Simulation summary

When Sn2TaSe4Te2 (C2/m) (+1% (001) biaxial strain) is calculated with rVV10, the electronic DOS in a window of about ±0.2 eV centered on the Fermi energy is 0.504 states/eV per atom, the energy difference ΔE with respect to the unstrained lattice is 0.834 meV atom⁻¹ and the mean in-plane normal stress in the tension-positive convention is 0.458 GPa.

We ran DFT-r2SCAN on In2Ga2PAs3 (R3m) (+3% biaxial strain in the (10-10) plane) and found that its lowest optical phonon frequency at Γ (imaginary shown as negative) is 40.55 cm-1.

As measured, unstrained GeTe (R3m) has an optical gap of 0.8 eV (crystalline, approximate absorption edge, probably Burstein-shifted above the true gap). We ran DFT-HSE06 on rhombohedral germanium telluride (+2% uniaxial deformation along [11-20]) and found that its theoretical band gap is 0.64 eV.

When Cs2TlVSe4 (I-42m) is calculated with DFT-PBEsol, the lowest optical phonon frequency at Γ (imaginary shown as negative) is 31.55 cm-1, the ε∞ (isotropic average) is 5.994 and the direction-averaged n(0) is 2.448.

We ran rVV10 on TiPtSe3Te (P3m1) and found that its atomic volume is 23.8 Å³ per atom.

We ran DFT (LDA) on Rb2MoCl4Br2 (I4/mmm) and found that its electronic DOS in a window of about ±0.2 eV centered on the Fermi energy is 0.514 states/eV per atom, its spin polarisation of the electronic states near the Fermi level is 99.92 % and its highest spin magnetic moment among all atomic sites is 1.605 μB.

When Ga3AlP2Sb2 (Cmm2) (+1.5% uniaxial deformation along [001]) is calculated with DFT-HSE06, the longest P–neighbour distance in the first coordination sphere is 2.436 Å and the average Poisson strain is -0.444 %.

When Cu2ZnGeTeS3 (Cm) is calculated with HISS, the theoretical band gap is 1.54 eV.